[HSE] GeSi7Sn4 in Pm, -3% (001) biaxial strain: theoretical lowest direct band-gap energy E_dir = 0.629 eV
[GGA-PBE] SrAl2HfO6 in R32: formation energy from the elements = -3.00 eV atom⁻¹